Computed values

formula & space group & method & remark & ΔEf [eV atom⁻¹] \\
\hline
NbAg2LiSe2S2 & P2, no. 3 & LAK & - & -0.81 \\
Ba-Ga compound BaGa6 & P4/mmm, no. 123 & HSE & - & -0.28 \\
Ag2Cu2TiSe4 (silver copper titanium selenide) & I-42m, no. 121 & HSE & - & -0.63 \\
LiAgSe (lithium silver selenide) & F-43m, no. 216 & LDA & - & -0.57 \\
AlBaBO3F2 & P63/m, no. 176 & GGA-PBEsol & - & -3.22 \\
ZrAs (zirconium arsenide) & P63mc, no. 186 & GGA-PBEsol & - & -0.34 \\
Zr-Sn compound Zr2Sn & Cmmm, no. 65 & AM05 & doubtful: it includes the strain energy of another functional's geometry & -0.51 \\
Y-Mg-Al-In compound Y6Mg2AlIn3 & I4mm, no. 107 & r²SCAN+SOC & - & -0.45 \\
Ga5In2N4As3 & Cm, no. 8 & r²SCAN+SOC & doubtful: it includes the strain energy of another functional's geometry & -0.21 \\
half-Heusler NbIrGe & F-43m & r²SCAN & - & -0.73 \\
SnMg2GeAsP3 & P1, no. 1 & r²SCAN & - & -0.40 \\
Sc-Ti-Mn compound ScTiMn4 & F-43m, no. 216 & r²SCAN+rVV10 & doubtful & -0.02 \\